Computed values

tetragonal intermetallic BaMg4Cd4 [I4/mmm] / r2SCAN+rVV10 / spectral bandwidth of optical hyperbolicity: 0.00 eV / C*: 4 / lightness L*: 89 / redness (a*): 1 / b* value: 3 / lowest principal plasma energy: 4.22 eV
Zr2S [P63/mmc] / r2SCAN+rVV10 / spectral bandwidth of optical hyperbolicity: 0.00 eV / C*: 9 / lightness L*: 77 / redness (a*): -2 / b* value: 9 / lowest principal plasma energy: 2.69 eV
C15 MgZn2 [Fd-3m] / r2SCAN meta-GGA / spectral bandwidth of optical hyperbolicity: 0.00 eV / C*: 2 / lightness L*: 92 / redness (a*): -1 / b* value: -1 / lowest principal plasma energy: 6.33 eV
tetragonal Y5PdTe4 (yttrium palladium telluride) [I4/m] / r2SCAN meta-GGA / spectral bandwidth of optical hyperbolicity: 0.00 eV / C*: 2 / lightness L*: 60 / redness (a*): 2 / b* value: 0.00 / lowest principal plasma energy: 1.57 eV
pašavaite (Pd3Pb2Te2) / r2SCAN+rVV10 / spectral bandwidth of optical hyperbolicity: 0.00 eV / C*: 3 / lightness L*: 76 / redness (a*): 1 / b* value: -3 / lowest principal plasma energy: 2.79 eV
hexagonal Mg2Ir3Si (magnesium iridium silicide) [P63/mmc] / r2SCAN meta-GGA / spectral bandwidth of optical hyperbolicity: 0.00 eV / C*: 5 / lightness L*: 80 / redness (a*): -1 / b* value: 5 / lowest principal plasma energy: 3.34 eV
cubic intermetallic Cu7Al [Fm-3m] / r2SCAN meta-GGA / spectral bandwidth of optical hyperbolicity: 0.00 eV / C*: 11 / lightness L*: 85 / redness (a*): 2 / b* value: 11 / lowest principal plasma energy: 7.91 eV
cubic NbTe2 (niobium telluride) [Fd-3m] / r2SCAN+rVV10 / spectral bandwidth of optical hyperbolicity: 0.00 eV / C*: 10 / lightness L*: 61 / redness (a*): 4 / b* value: -10 / lowest principal plasma energy: 3.00 eV